N3 Nb1 Ta1 V1 in P-6 (+3% biaxial strain parallel to (11-20)) was studied in GGA-PBEsol, where its unit-cell edge length c equals 2.897 Å, its ρ_calc equals 9.307 g/cm^3, its mean nearest-neighbour distance equals 2.048 Å, its distance from vanadium to the closest atom in its first coordination shell equals 2.086 Å, its longest V bond length in the first coordination shell equals 2.127 Å and its lattice strain Δd/d_0 of the (11-20) planes equals -2.063 %.
Within LDA, S1 Zr1 in P4/nmm (-2.25% biaxial strain parallel to (001)) (remark: doubtful) is found to have a unit-cell edge length c of 5.513 Å, a mean nearest-neighbour distance of 2.555 Å, a distance from zirconium to the closest atom in its first coordination shell of 2.555 Å, a longest Zr bond length in the first coordination shell of 2.781 Å and a lattice strain Δd/d_0 of the (001) planes of 2.622 %. When unstrained S1 Zr1 (tetragonal, P4/nmm) is measured, a = 3.55, c = 6.31 Å.
Within rev-vdW-DF2, Mg1 O4 Sn3 in Cm (remark: doubtful) is found to have a unit-cell edge length c of 11.52 Å.
Pt1 Si4 in P4/nbm (-3% axial strain in the [100] direction) was studied in GGA-PBE, where its unit-cell edge length c equals 4.678 Å, its ρ_calc equals 6.737 g/cm^3, its mean nearest-neighbour distance equals 2.498 Å, its distance from silicon to the closest atom in its first coordination shell equals 2.498 Å, its longest Si bond length in the first coordination shell equals 3.206 Å and its average strain perpendicular to the loading direction equals 1.173 %.